Simulation summary

WC predicts that BaSr2Ga3 (P-1) has a ΔE_mix vs. R-3m BaGa and R-3m SrGa of -1.423 meV per atom.
HSE06 gives LaLuCo2Si2 (Imma) (remark: doubtful) a calculated smallest direct gap of 0.550 eV.